crystal, space group, case, theory, result
Ta4NbGe3, I4/mcm, "(100) facet, thickness t = 10.1 Å", r²SCAN, surface energy γ 2.57 J/m²
Ba2Cu2BiS5, C2/m, "(010) surface, 8.1 Å film", HSE06, density of electronic states g(E) within roughly 0.2 eV on either side of the Fermi level 0.442 states/eV per atom